Calculated properties

| formula | system | functional | remark | result |
|---|---|---|---|---|
| second transition state in the aqueous oxidation of the Si-Sn bond of SiF3-SnH3 (a cluster model of SiGeSn) by H2O2 | 3 further explicit waters, etchant at 1 mol/L, multistep oxidation; at this point: Sn-O forms, Si-Sn breaks, O-O breaks and H transfer | B3LYP-D4/C-PCM | - | Si(central)–Sn(leaving) bond length 2.613 Å; imag. freq. (abs. value) 67 cm⁻¹ |
| amorphous InGaZnO_x (In/Ga/Zn molar ratio 1/1/2) | hydroxyl's O at interstitial H (charge +1) | HSE06 ΔSCF on r2SCAN geometries | a learned potential made the glass; without the cell's charged background, about 0.2 eV higher per unit of positive charge; some sites include a lasting rearrangement of the glass | O 1s core-level shift (CLS) averaged over 23 sites and referenced to the mean O binding energy in the defect-free film 1.63 eV; O 1s binding energy minus its mean over O atoms in the defect-free film, lowest of 23 sites 0.83 eV; O 1s core-level binding energy shift relative to the O average in the defect-free film (maximum over 23 sites) 2.35 eV; ΔE<sub>B</sub>(O 1s) averaged over the 4 sites with a first coordination shell of 1 Ga and 1 Zn, measured from the mean O value in the film without defects 1.83 eV; ΔE<sub>B</sub>(O 1s) averaged over the 5 sites with a first coordination shell of 2 In and 1 Zn, measured from the mean O value in the film without defects 1.52 eV; ΔE<sub>B</sub>(O 1s) averaged over the 6 sites with a first coordination shell of 1 In and 2 Zn, measured from the mean O value in the film without defects 1.65 eV |
| formation of SiH<sub>2</sub>* and Me-amd* from SiH<sub>2</sub>N(C(CH<sub>3</sub>)(NCH<sub>3</sub>))(CH<sub>3</sub>)* on the Ni-terminated (100) facet of δ-Ni<sub>2</sub>Si (indexed with b < a < c) | Me-amd: N,N'-dimethylacetamidinate | optB88-vdW//rev-vdW-DF2 | the same calculation in rev-vdW-DF2 missed its lab check; no saddle was found on the path | activation energy along the proposed path, from the adsorbed reactant 0.44 eV |
| gas-phase reaction ZrI4 + HF → ZrFI3 + HI | - | ωB97M-V//PBE0-D3(BJ) | not checked against measurements; the barrier from the reactants' complex may be much higher | ΔH‡ (298 K), one step, relative to separated reactants 4.8 kJ/mol; Δ‡G (one step, 298 K, 1 bar, from separated reactants) 42 kJ/mol; Δ‡G (one step, 500 K, 1 bar, from separated reactants) 68 kJ/mol; Δ‡G (one step, 700 K, 1 bar, from separated reactants) 94 kJ/mol |
| gaseous tris(dimethylamino)phosphine (P(NMe2)3) | N atom (bonded to 2 C and P; one of 3 alike), isolated molecule | r2SCAN ΔSCF on r2SCAN+rVV10 geometries | - | nitrogen 1s ionisation energy referred to the vacuum level and calibrated against one measured line 403.95 eV; shift in N 1s core ionisation energy relative to nitrogen attached to 3 H in NH<sub>3</sub> gas -1.57 eV; ΔBE_initial(N 1s) vs. N bonded to 3 H in NH<sub>3</sub>(g) 0.35 eV; core-hole screening part of the N 1s CLS relative to N coordinated to 3 H in an isolated NH<sub>3</sub> molecule -1.92 eV |
| amorphous In-Ga-Zn oxide (In:Ga:Zn = 5:1:6) | In atom (bonded to 6 O; 3.91 Å from the defect) at interstitial H (charge +1; as a hydroxyl; nearest metals Zn at 2.6 Å, Zn at 2.6 Å, In at 2.6 Å, Zn at 2.8 Å and Zn at 2.8 Å) | HSE06 on r2SCAN geometries | such values missed their lab check, which had only other elements; a learned potential made the glass; includes a lasting rearrangement of the glass | ¹¹⁵In NQCC (C_Q) -224 MHz |
| amorphous SiO<sub>2</sub> with 4.1 OH/nm² | reaction [CH2O3S]H* + RuO4 → [CH2O3S]ORuO2(OH)* at a full inhibitor layer of methanesulfonic acid (bound by MeSO3H + OH* → CH3SO3* + H2O; 3.4 per nm²), 1.45 nm² cell | optB88-vdW//r2SCAN+rVV10 | not checked against measurements; an unconfirmed saddle; one patch of a glass that a learned potential made; the slab has a lower form | transition-state energy relative to the separated reactants 0.87 eV; activation barrier from the adsorbed state 1.46 eV |
| gaseous FeI2(CO) | name: carbonyldiiodoiron | CCSD(T)//ωB97X-D3(BJ) | not checked against measurements | vertical IE 8.74 eV; first adiabatic ionization energy (cation relaxes to a rearranged structure) 8.96 eV; electron affinity E(optimized neutral) − E(optimized anion) 2.85 eV |